DFT results

r2SCAN gives Ta at the Σ5 (310)[001] symmetric tilt grain boundary in fcc Cu (substituting for Cu, 2.47 solute atoms per nm²) a shortest Ta-Cu distance of 2.64 Å, a Bader charge of the Ta solute of 1.30 e and an expansion normal to the boundary, relative to the clean one of 0.06 Å.